formula, system, functional, remark, atoms-in-molecules (AIM) charge on the Ta undergoing attack [e], q_Bader(leaving O) [e], AIM charge on the oxygen atom from the reactant molecule [e], Bader charge q(H) of the transferred atom [e]
amorphous-phase Ta2O5, "reaction Ta-O + CH3OH → Ta-OCH3 + H-O of one molecule with one Ta-O bond, at one 1.97 Å bond picked for a low transition state and for a low product, with the attacked Ta bonded to 6 O, and the leaving O to 2 Ta at an angle of 171° to the bond, at the transition state", r2SCAN+rVV10, a learned potential made the glass; other bonds change too; the attacked bond doesn't fully break, 2.93, -1.26, -1.22, 0.62